Within r²SCAN, BeTiN$_2$ (P6$_3$mc, no. 186) is found to have an E$_{form}$ of -1.42 eV per atom.
Within r²SCAN, LiSi$_6$N$_4$ (P1, no. 1) is found to have an E$_{form}$ of -0.85 eV per atom.
K$_2$VTe$_3$O$_{12}$ (R$\bar{3}$m, no. 166) was studied in r2SCAN+rVV10, where its E$_{form}$ equals -1.64 eV per atom.
HfOS (P4/nmm, no. 129) was studied in r2SCAN+rVV10, where its E$_{form}$ equals -2.82 eV per atom.
Within HSE06, Mg$_{11}$Al$_6$Ti$_6$O$_{32}$ (R$\bar{3}$m, no. 166) is found to have an E$_{form}$ of -3.03 eV per atom.
NaTa$_3$N$_4$ (P6$_3$/mmc, no. 194) (spin-restricted) was studied in r²SCAN, where its E$_{form}$ equals -1.06 eV per atom.
Within r2SCAN+rVV10, Sn$_9$Nb$_5$Se$_{19}$ (Amm2, no. 38) (spin-restricted) is found to have an E$_{form}$ of -0.69 eV per atom.
UCo4B4 (P42/nmc) was studied in r²SCAN, where its E$_{form}$ equals -0.34 eV per atom.
CaScAl3O7 (P21/c) was studied in HSE06, where its E$_{form}$ equals -3.25 eV per atom.
Within r2SCAN+U, V$_2$O$_5$ (I$\bar{4}$, no. 82) is found to have an E$_{form}$ of -2.23 eV per atom. In the lab, V2O5 (Pmmn) shows a formation enthalpy of -373 kcal/mol (298 K).
MgHfN2 (Fd-3m) (no spin) was studied in HSE06, where its E$_{form}$ equals -1.52 eV per atom.
Within r2SCAN+rVV10, Pb$_3$CdS$_4$ (R$\bar{3}$m, no. 166) is found to have an E$_{form}$ of -0.68 eV per atom.